Computed values

PBEsol gives KCsF2 in P4/mmm a calculated lowest direct band-gap energy E_dir of 5.168 eV.

PBE+D3 predicts that SnSiO4 in P-421m (+0.75% biaxial strain in the (001) plane) has a hole effective mass (harmonic mean over directions) of 1.644 m₀.